{"compound": "MgSnI5Br", "system": "sheet", "method": "DFT (PBE)", "remark": "doubtful: the cell and its end members may not have kept one structure", "mixing enthalpy ΔH_mix with respect to MgSnBr₆ and MgSnI₆ in the same 2D structure [meV atom⁻¹]": 1.733}
{"compound": "MgSnI4Br2", "system": "sheet", "method": "PET-OMat-S (machine-learned potential)", "remark": "doubtful: the cell and its end members may not have kept one structure", "mixing enthalpy ΔH_mix with respect to MgSnBr₆ and MgSnI₆ in the same 2D structure [meV atom⁻¹]": 2.791}